{"compound": "CrFLi2O2", "space_group": "P-3m1", "system": "neutral O(i) center, supercell of 24 atoms", "method": "DFT-HSE06", "remark": "not the ground state", "maximum atomic displacement in the host lattice [Å]": 0.822}
{"compound": "AgNb3O8", "space_group": "Cm", "system": "As(O) center (site 7 of 8), on 1 of 24 sublattice sites", "method": "DFT-HSE06", "remark": "doubtful: it includes the strain energy of another functional's geometry", "substitution energy [eV]": 7.0}
{"compound": "CuSn2", "space_group": "Pnma", "system": "(001)-oriented surface, 11.7 Å thick", "method": "DFT-PBEsol", "surface energy per unit area [J/m^2]": 0.5}
{"compound": "CdF6NiRb2", "space_group": "Fm-3m", "method": "DFT-HSE06", "remark": "not the ground state", "Poisson's ratio (Hill)": 0.296, "polycrystalline longitudinal sound velocity [km/s]": 4.799, "vt (polycrystal) [km/s]": 2.584, "Debye temperature from elastic constants [K]": 344.5}
{"compound": "Sr2Pt4Al3Si", "space_group": "C222", "system": "Pb substituting for Al (4-fold site), 1 in 9", "method": "DFT-PBEsol", "substitution energy [eV]": 1.7}
{"compound": "In5LaRh6", "space_group": "Cmmm", "system": "(010)-oriented surface, 13.6 Å thick", "method": "DFT-PBEsol", "surface energy per unit area [J/m^2]": 1.4}
{"compound": "NaCl-type gallium telluride", "system": "(001)-oriented surface, 11.6 Å thick", "method": "DFT-HSE06", "calculated VBM–CBM gap [eV]": 0.0, "expt.": "bulk GaTe (C2/m): band gap = 1.69 eV (298 K)"}
{"compound": "Br4Rb", "space_group": "P1", "method": "DFT-r2SCAN", "calculated largest gap near EF [eV]": 2.193, "calculated HOMO-LUMO gap [eV]": 2.193}
{"compound": "Al2Se5", "space_group": "C2/m", "system": "freestanding sheet, 2L", "method": "r²SCAN+D3(BJ)", "hole effective mass (harmonic mean over directions) [m₀]": 0.751}
{"compound": "AsMgNi2O6", "space_group": "R3", "system": "Te(As) center, on 1 of 4 sublattice sites", "method": "r²SCAN+rVV10", "DOS near EF (about ±0.4 eV) [states/eV per atom]": 0.203, "electron spin polarization in an energy window around EF [%]": 98.57, "total magnetic moment per cell [μB]": 13, "maximum atom-resolved spin moment [μB]": 1.600}
{"compound": "ordered Mg0.2Cd0.8S", "space_group": "I-4m2", "system": "(100)-oriented surface, 4.1 Å thick", "method": "DFT-HSE06", "surface energy per unit area [J/m^2]": 0.4}
{"compound": "Pb6Se5", "space_group": "C2/m", "system": "Bi(Pb) center (site 2 of 2), on 1 of 18 sublattice sites", "method": "DFT-PBEsol", "DOS near EF (about ±0.4 eV) [states/eV per atom]": 0.270}
{"compound": "Cu4La3S4Te4Y", "space_group": "P1", "method": "DFT-HSE06", "mass density [g/cm3]": 6.265, "average nearest-neighbor distance [Å]": 2.530, "cell parameter a [Å]": 6.474, "b [Å]": 7.476, "lattice parameter c [Å]": 7.684, "mean Y–neighbor distance (4 nearest neighbors) [Å]": 2.823}
{"compound": "CdIn2SeTe3", "space_group": "P1", "system": "neutral V(In) center (site 1 of 2), supercell of 35 atoms", "method": "DFT-PBEsol", "remark": "doubtful", "calculated largest gap near EF [eV]": 0.291}
{"compound": "Ir8W", "space_group": "I4/mmm", "method": "DFT-r2SCAN", "cell parameter a [Å]": 8.190, "lattice parameter c [Å]": 3.850, "mass density [g/cm3]": 22.14, "average nearest-neighbor distance [Å]": 2.690, "shortest interatomic distance [Å]": 2.661}
{"compound": "MgSb2Sn2", "space_group": "Cmc2_1", "method": "SG4", "remark": "doubtful", "DOS near EF (about ±0.2 eV) [states/eV per atom]": 0.208}